Simulation summary

* AgGaP2S6 in C2: HSE06+D3 conduction-band effective mass 0.39 m0
* Li4AlGa3Se8 in I-4m2, tetragonal: MS-B86bl conduction-band effective mass 0.20 m0
* orthorhombic bismuth metasilicate in Cmc21, orthorhombic: DFT (PBEsol) (remark: doubtful) conduction-band effective mass 0.55 m0
* Zn6SiGe2O12 in P1, triclinic: r2SCAN meta-GGA conduction-band effective mass 0.33 m0
* H2P2ZrO6 in P-3, trigonal, ultrathin sheet, number of layers: 1: HSE06+D3 conduction-band effective mass 0.86 m0
* Na2ScSbSe3S in Pm, monoclinic: DFT (PBEsol) (remark: doubtful) conduction-band effective mass 0.23 m0
* Ga4SeS3 in C2/m, monoclinic: rVV10 conduction-band effective mass 0.14 m0
* SrBi2O4 in R-3m, rhombohedral: rVV10 conduction-band effective mass 2.65 m0
* RuTlF6 in R-3m: r2SCAN meta-GGA conduction-band effective mass 2.48 m0
* PbAl2TiO6 in C2/c, monoclinic: HSEsol+SOC (remark: doubtful) conduction-band effective mass 1.59 m0
* Rb2BaCd2Se3S in Cm, monoclinic: r2SCAN meta-GGA conduction-band effective mass 0.28 m0
* CsSnBiI6 in P-31c, trigonal: DFT (PBEsol) conduction-band effective mass 0.56 m0